Calculated properties

At the GGA-PBE level, a neutral Si antisite on the Ti site in tetragonal TiLuSi (P4/nmm) (vs. pure elements, 24 atoms/cell) shows a formation energy of 0.09 eV.